First-principles data

We ran r2SCAN+rVV10 on a LaInO3(001)/TiPtGe(110) stack and found that its interface separation energy is 2.79 J/m2, its minimum interfacial distance is 1.88 angstrom and its interface dipole Δ is -1.58 eV.

We ran r2SCAN+rVV10 on a SrO(100)/SnS2(0001) stack and found that its interface separation energy is 0.401 J/m2, its minimum interfacial distance is 3.19 angstrom and its interface dipole Δ is -1.30 eV.

When a WP2(111)/BaMg2P2(0001) stack is calculated with r2SCAN+rVV10 (remark: this method failed a lab check: work of separation), the interface separation energy is 1.29 J/m2.

We ran r2SCAN+rVV10 on Im-3m Li(100) on P63/mmc VP(10-10) and found that its interface separation energy is 1.89 J/m2, its minimum interfacial distance is 2.40 angstrom and its contact potential is -1.85 eV.

When a Ba2NF(0001)/ZrSiO4(100) stack is calculated with r2SCAN+rVV10, the interface separation energy is 1.14 J/m2, the minimum interfacial distance is 2.03 angstrom and the interface dipole Δ is -0.948 eV.

We ran r2SCAN+rVV10 on a Na(110)/FeNi(001) stack, fit 4 and found that its interface separation energy is 1.44 J/m2, its minimum interfacial distance is 2.89 angstrom and its contact potential is -1.89 eV.

We ran r2SCAN+rVV10 on an Ag2GeS3(110)/BaSnO3(100) stack and found that its interface separation energy is 0.994 J/m2, its minimum interfacial distance is 1.79 angstrom and its interface dipole Δ is 0.856 eV.

When a triclinic HfZrO4(001) [baddeleyite (001)]/ScAlN2(010) [wurtzite (10-10)] stack is calculated with r2SCAN+rVV10, the interface separation energy is 2.38 J/m2, the minimum interfacial distance is 2.07 angstrom and the interface dipole Δ is 1.81 eV.